DFT results

tetragonal P42/nmc Hf<sub>0.75</sub>Zr<sub>0.25</sub>O<sub>2</sub> with Si substituting 6.25% of the cations, stress-free, one quasi-random Hf23Zr7Si2O64 cell; r2SCAN+rVV10 (remark: the tetragonal cell is distorted, and is tetragonal only on average); average QTAIM atomic charge of Si: 3.31 e; average QTAIM atomic charge of Hf: 2.74 e; average QTAIM atomic charge of Zr: 2.70 e; average QTAIM atomic charge of O: -1.38 e